Simulation summary

Mg2Ni2RhO6 (C2/m) by r²SCAN+U => bulk modulus B0 153 GPa